Crystal, Space group, System, Functional, Result
tetragonal Al₅As₄Sb, I4̄, -, DFT (r2SCAN), "frequency of the lowest Γ-point optical mode (negative values denote imaginary frequencies) 105.8 cm^-1; mean κ_lat (T = 300 K) 49.92 W/m·K; lattice thermal conductivity κ⊥ (normal to c) at room temperature 50.16 W/m·K; κL,c(300 K) 49.45 W/m·K; κl,avg (300 K, no isotope scattering) 50.62 W/m·K"
HfThBr8, I-4m2, -, hybrid DFT (HSE06), frequency of the lowest Γ-point optical mode (negative values denote imaginary frequencies) 22.94 cm^-1
K2InH5, P4/mmm, -, DFT (r2SCAN), frequency of the lowest Γ-point optical mode (negative values denote imaginary frequencies) 71.44 cm^-1
tetragonal Ca₂MgNSb, P4/mmm, -, DFT (LDA), frequency of the lowest Γ-point optical mode (negative values denote imaginary frequencies) 90.19 cm^-1
FeSi-type RuGe, -, -, DFT (r2SCAN), frequency of the lowest Γ-point optical mode (negative values denote imaginary frequencies) 117.8 cm^-1
monoclinic WMoSe₄, Cm, at 4 GPa, rVV10, frequency of the lowest Γ-point optical mode (negative values denote imaginary frequencies) 98.24 cm^-1
triclinic Ba₂CaB₂Se₄O₂, P1̄, -, DFT-PBEsol, frequency of the lowest Γ-point optical mode (negative values denote imaginary frequencies) 37.89 cm^-1; mean electronic dielectric constant ε∞ 4.998; directionally averaged long-wavelength refractive index 2.236
tetragonal CaPdGa₂Ge, I4mm, -, PET-OMat-S (machine-learned potential), frequency of the lowest Γ-point optical mode (negative values denote imaginary frequencies) 84.48 cm^-1
tetragonal Ta₂Si₃C₄Ge, I4̄m2, -, PET-OMat-S (machine-learned potential), frequency of the lowest Γ-point optical mode (negative values denote imaginary frequencies) 49.55 cm^-1
tetragonal CuZnHgBS₄, I4̄, -, DFT (r2SCAN), frequency of the lowest Γ-point optical mode (negative values denote imaginary frequencies) 53.51 cm^-1
tetragonal InGa₂AlP₄, I4̄, -, DFT-PBEsol, frequency of the lowest Γ-point optical mode (negative values denote imaginary frequencies) 91.36 cm^-1
cubic ZnSe, -, +1.5% uniaxial strain along [110], DFT-PBEsol, frequency of the lowest Γ-point optical mode (negative values denote imaginary frequencies) 205.4 cm^-1